1. YCu$_3$Rh$_4$O$_{12}$ [Im$\bar{3}$, #204]: r²SCAN+U average Bader volume of Y 12.0 Å³, average Bader volume of Cu 9.8 Å³, average Bader volume of Rh 10.7 Å³, average Bader volume of O 10.1 Å³
2. Fr$_2$NaFeF$_6$ [Fm$\bar{3}$m, #225]: r²SCAN+U average Bader volume of Fr 34.1 Å³, average Bader volume of Na 9.3 Å³, average Bader volume of Fe 7.3 Å³, average Bader volume of F 15.0 Å³
3. La$_3$AuGa$_3$Ge$_2$ [P$\bar{6}$2m, #189]: r2SCAN average Bader volume of La 23.0 Å³, average Bader volume of Au 25.4 Å³, average Bader volume of Ga 20.5 Å³, average Bader volume of Ge 26.8 Å³
4. Ca3Mg2Sb4 [C2/m]: r²SCAN+rVV10 average Bader volume of Ca 15.5 Å³, average Bader volume of Mg 7.4 Å³, average Bader volume of Sb 49.3 Å³
5. Nb$_5$Al$_3$B [P6$_3$/mcm, #193]: r2SCAN average Bader volume of Nb 16.7 Å³, average Bader volume of Al 15.8 Å³, average Bader volume of B 11.9 Å³
6. K$_2$HgSnS$_4$ [C2, #5]: r²SCAN+rVV10 average Bader volume of K 21.0 Å³, average Bader volume of Hg 25.1 Å³, average Bader volume of Sn 18.1 Å³, average Bader volume of S 32.3 Å³
7. C$_{12}$H$_9$BrCl$_3$NO [P$\bar{1}$, #2]: r²SCAN+rVV10 average Bader volume of C 9.9 Å³, average Bader volume of H 5.4 Å³, average Bader volume of O 16.2 Å³, average Bader volume of N 15.2 Å³, average Bader volume of Br 37.2 Å³, average Bader volume of Cl 29.3 Å³
8. MnFe$_3$Al$_4$ [P4/mmm, #123]: r2SCAN average Bader volume of Mn 15.0 Å³, average Bader volume of Fe 16.0 Å³, average Bader volume of Al 10.3 Å³